Sr2NiF6 [P-3m1] by HSE → calculated band gap 6.48 eV
SrZn3 [Pmmn], (100)-oriented surface, 4.3 Å thick layer by GGA-PBEsol → work function 3.29 eV
Tl2Cu2GeTe4 [Fmm2] by HSE (remark: doubtful) → calculated maximum gap around the Fermi energy 0.627 eV, calculated energy separation between the highest filled and lowest empty states 0.627 eV
Bi3AsTe3 [P2_1/m], (010)-oriented surface, 8.6 Å thick layer by HSE (remark: doubtful: it includes the strain energy of another functional's geometry) → γ_surf 0.20 J m⁻²
Ca2Pt4GaSi3 [C222], indium dopant on a silicon site (In_Si) (5-fold site), on 1 of 9 sublattice sites by HSE (remark: doubtful: it includes the strain energy of another functional's geometry) → energy of substitution 0.45 eV
MgZn2S3 [Pmn21], Sb substituting for S (next to 1 Mg and 3 Zn), 1 in 12 by DD-r2SCANH → calculated maximum gap around the Fermi energy 1.890 eV, calculated energy separation between the highest filled and lowest empty states 0.000 eV
Sc5Pd4Si6 [Immm], silver dopant on a palladium site (Ag_Pd), 12.5% Ag-doped by GGA-PBEsol (remark: doubtful: the average over energy may be far from the value at the Fermi level itself, and can even change the other way) → electronic density of states near the Fermi level (within about 0.4 eV) 0.335 states/eV per atom
MnFe3Co [Imm2], (100)-oriented surface, 6.0 Å thick layer by SCAN+rVV10 (remark: doubtful: it includes the strain energy of another functional's geometry) → γ_surf 2.19 J m⁻²
KMoPO5Cl [P4/nmm], (100) surface, 9.7 Å film by r2SCAN+rVV10 → E_vac − E_VBM 5.77 eV
SrMg3Cu [P2_1/m] by r²SCAN → shortest interatomic contact 2.738 Å
Mg3Ag12Al [P4/mmm], neutral magnesium antisite on the silver site (Mg_Ag) (site 4 of 5), supercell of 32 atoms by HSE → electronic density of states near the Fermi level (within about 0.4 eV) 0.278 states/eV per atom
LaCrCl2F4 [I4/mmm] by RS-DDH → total magnetic moment per atom 0.38 μB/atom
CaMgAl [P-62m], (10-10) surface, 6.8 Å film by HSE (remark: doubtful) → electronic density of states near the Fermi level (within about 0.2 eV) 0.632 states/eV per atom
La3Cr2N6 [I4/mmm], (101)-oriented surface, 11.2 Å thick layer by GGA-PBEsol (remark: doubtful) → total magnetic moment per atom 0.15 μB/atom
CrNi14Ga [P4/mmm], neutral gallium antisite on the nickel site (Ga_Ni) (site 2 of 5), 32-atom cell, μi = μi(pure element) by r2SCAN+rVV10 → defect formation energy -1.23 eV
CePd2Si2, (100) film, about 8 Å thick, with La for the outermost Ce by r²SCAN → electronic density of states near the Fermi level (within about 0.2 eV) 0.694 states/eV per atom, spin polarization ratio near the Fermi energy 17.41 %, highest spin moment of any atom 0.771 Bohr magnetons
Hf3Ti2In [Cmmm], (010) surface, 6.6 Å film by LDA → electronic density of states near the Fermi level (within about 0.2 eV) 2.023 states/eV per atom
B5N4P [Imm2], C substituting for N (site 2 of 2), 1 in 20 by BEEF-vdW (remark: doubtful: it includes the strain energy of another functional's geometry) → energy of substitution 1.44 eV
LiCa3SbO6 [R-3c] by GGA-PBEsol → calculated maximum gap around the Fermi energy 3.685 eV, calculated energy separation between the highest filled and lowest empty states 3.685 eV
Sc4SbS3 [P6_3/mmc], neutral scandium antisite on the antimony site (Sc_Sb), supercell of 48 atoms by LDA → electronic density of states near the Fermi level (within about 0.4 eV) 0.550 states/eV per atom
ScZn2BiO6 [R3] by HSE → calculated energy separation between the highest filled and lowest empty states 2.922 eV
Cs2ZrO3 [Cmcm], neutral O vacancy (6-fold site), 36-atom cell, from the pure elements by LDA (remark: doubtful: it includes the strain energy of another functional's geometry) → defect formation energy 6.95 eV
ScGaAl, thin film exposing the (001) face, ~8 Å thick, indexed on the ordered crystal's axes by PBEsol+SOC → work function 3.39 eV
Ag2PbSnCl6 [R3] by MACE-MPA-0 (machine-learned potential) → Hill-averaged shear modulus GH 3.53 GPa, modulus of elasticity (Hill average) 10.03 GPa, elastic constant C11 27.44 GPa, elastic constant C12 23.37 GPa, elastic constant C13 15.56 GPa, elastic constant C33 25.11 GPa